Calculated properties

With PBEsol, we obtain for tetragonal CoMnPd3Pt3 (P-4m2) (-1.2% uniaxial strain along [001]) a theoretical band gap of 0.00 eV.
With r2SCAN, we obtain for MgS (P3m1) a static permittivity of 6.3. Experiment gives MgS (rock salt, Fm-3m) a static permittivity of 11.
Calculations on CsAlSiO4 (Pna21) with HSE06 yield a theoretical band gap of 6.50 eV.
Calculations on orthorhombic ordered Ta0.5Nb0.5P (Imm2) with LDA (remark: doubtful) yield a shear modulus (Hill average) of 110.3 GPa, a Young's modulus (Hill average) of 283.1 GPa, a Poisson's ratio (Hill average) of 0.283, a longitudinal speed of sound in a polycrystal of 6.333 km/s, a transverse speed of sound in a polycrystal of 3.483 km/s and an elastic Debye temperature of 465.2 K.